First-principles data

At the ωB97M-V//ωB97X-D3(BJ) level, gaseous CoCl2(SMe2) (name: dichloro(dimethyl sulfide)cobalt) (remark: not checked against measurements) shows a vertical IP of 9.34 eV, a vertical electron affinity of 1.64 eV, an adiabatic electron affinity (AEA) of 1.76 eV and a VDE of the anion of 1.89 eV.

According to r²SCAN+rVV10, the reaction O-SiMe2(NMe2)* + O3 → O-SiMe(NMe2)(CH2-OOOH)* (oxidant's insertion; following O-H* + SiMe2(NMe2)2 → O-SiMe2(NMe2)* + HNMe2; the grafted Si is bonded to one O of the surface) on α-cristobalite SiO2(101) surface with a single-silanol density of 4.9 nm⁻² (1.63 nm² slab cell) has a ΔZPE of the transition state relative to the separated reactants of -0.14 eV and a ΔE_ZPE of the product state, referenced to the separated reactants of 0.13 eV.

At the DFT (PBEsol) level, Gd+Ta co-substituted Hf0.5Zr0.5O2 with the tetragonal P42/nmc structure (cation-site fractions: 6.25% Gd, 6.25% Ta) (σ = 0, single SQS configuration, Hf14Zr14Gd2Ta2O64) (remark: not checked against measurements) shows a min(apc, bpc, cpc) of 5.072 angstrom, an intermediate edge length of the pseudocubic cell of 5.084 angstrom and a longest pseudocubic lattice parameter of 5.184 angstrom.

At the HSE06 ΔSCF on r²SCAN geometries level, substitutional aluminum on the tin site paired with an oxygen vacancy defect in rutile SnO2 (charge +1, atom: Sn with 5 O at 1.97 to 2.04 Å, 2.3 Å from the defect) (remark: such values missed their lab check, which had only other elements) shows a Sn 3d core-level shift relative to the perfect crystal of 0.93 eV.

According to DFT (r2SCAN), Sn-doped polar orthorhombic (Pca2_1) HfO2 with Sn on 6.25% of the cation sites and uncompensated vacancies on 1.56% of the O sites (zero pressure, single Hf30Sn2O63 SQS realization, uniform (no nucleation or domain walls) switching via Pbcm with through-plane O displacement past the cations) (remark: the same calculation in r2SCAN+rVV10 missed its lab check; real films switch at far lower fields) has a homogeneous-switching coercive field from the path's steepest slope, forward of 16.5 MV/cm and a backward-switching intrinsic Ec, from the steepest gradient of the energy–polarization path of 17.7 MV/cm.

At the r²SCAN-D4//ωB97X-D3(BJ) level, electron-impact dissociative attachment of AlCl2(AsH3) gas forming AlCl(AsH3) and Cl⁻ (remark: not checked against measurements) shows a reaction threshold energy from thermochemistry at 0 K of 0.11 eV.

At the r²SCAN on HSE06 geometries level, gallium on the arsenic site in GaAs (charge -1, spin 1/2, about C3v symmetry, nucleus: As with 4 Ga at 2.45 to 2.46 Å, 8.09 Å from the atom with the most spin, mean of 3 alike) shows a quadrupole coupling constant e²qQ/h of ⁷⁵As of 2.75 MHz and a spin-up minus spin-down electron count in the atom's Voronoi cell of 0.016 electrons.

According to rev-vdW-DF2//r²SCAN+rVV10, Mo(CO)6 adsorbed on a full inhibitor layer of 1,3-dimethylimidazol-2-ylidene (bound by IMe → C5H7N2* + ½ H2; 2.6 per nm²) on bare Mo(110) (1.54 nm² cell) (remark: not checked against measurements; the adsorbed precursor has a lower state, perhaps behind a barrier) has an energy of molecular adsorption, with negative values meaning bound of -0.46 eV.

According to ωB97M-V//PBE0-D3(BJ), the gas-phase reaction AlFI2 → AlFI + I (remark: not checked against measurements) has a reaction enthalpy at 298 K of 322.5 kJ/mol.

According to optB86b-vdW, a parallel bilayer of BN midway between Ab Bc and Ab Ca stacking (at -4% biaxial strain, sites lettered from the bottom, anions in capitals) (remark: not checked against measurements; sensitive to the choice of valence shells) has an energy relative to Ab Bc stacking of 3.69 meV per unit cell and an interlayer gap Δz between the interfacial atomic planes of 3.294 angstrom.

At the r²SCAN+rVV10//rev-vdW-DF2 level, the reaction Ru(dmbd)(CO)3(g) + 6 HCOOH(g) → Ru(s) + 15 CO(g) + 11 H2(g) (dmbd: 2,3-dimethylbutadiene) (remark: this method missed its lab check, putting depositions too far uphill) shows an E_elec(products) − E_elec(reactants) of 19.89 eV, a Gibbs free energy of reaction at 200 °C and 1 bar partial pressure of each gas of 4.42 eV, a Gibbs free energy of reaction at 300 °C and 1 bar partial pressure of each gas of 1.81 eV and a Gibbs free energy of reaction at 400 °C and 1 bar partial pressure of each gas of -0.80 eV.

At the rev-vdW-DF2//r²SCAN+rVV10 level, the reaction Mo(MeCp)(CO)2(NO) → Mo(MeCp)(CO)2(NO)* (between the inhibitors; Mo(MeCp)(CO)2(NO) = dicarbonyl(methylcyclopentadienyl)(nitrosyl)molybdenum) at a full inhibitor layer of acetylacetone (enol) (bound by Hacac → C5H7O2* + ½ H2; 3.4 per nm²), less one molecule per cell, on bare TiN(100) surface (lateral cell area: 1.78 nm²) (remark: not checked against measurements) shows a reaction energy from the separated reactants to the adsorbed products of -1.00 eV.